Simulation summary

CsPbBrCl2 perovskite (P4/mmm) by DFT (LDA) => mass density 4.596 g/cm^3, average distance from each atom to its closest neighbor 3.021 angstrom, lattice parameter a 5.528 angstrom, unit cell dimension c 5.803 angstrom, average nearest-neighbor distance around Br (CN = 2) 2.902 angstrom, average nearest-neighbor distance around Cl (CN = 2) 2.764 angstrom
rhombohedral AlInGa2O6 (R3) by DFT-PBE => mass density 5.961 g/cm^3, average distance from each atom to its closest neighbor 1.956 angstrom, lattice parameter a 5.132 angstrom, unit cell dimension c 13.82 angstrom, average nearest-neighbor distance around In (CN = 6) 2.198 angstrom, average nearest-neighbor distance around Ga (CN = 6) 2.050 angstrom